First-principles data

crystal; symmetry; case; functional; result
LaVGe3; P63/mmc; -; WC; mean density of states in a window of roughly ±0.4 eV centred on E_F 0.479 states/eV per atom
GeSi3; R3m; (11-20) surface, 5.9 Å film, hydrogen-capped; HSE06@PBE; computed band-gap energy 2.15 eV